Simulation summary

At the PBEsol level, Te (space group P3$_{1}$21) shows a compression modulus of 39 GPa. Experimentally, it has a bulk modulus of 23 GPa (measurement temperature between 1 and 300 K).